[vdW-DF3-opt2] Ag5Pd5Sn2 [Pmm2], ordering with Pmm2 symmetry, 58% of pairs unlike (remark: doubtful: it includes the strain energy of another functional's geometry): energy relative to the Pmmm ordering with 67% unlike pairs = 0.213 meV per atom